First-principles data

triclinic MgPb3Ga4O10 (magnesium lead gallium oxide) in No. 1 by DFT (PBEsol) (remark: doubtful) → electron effective mass 0.96 electron masses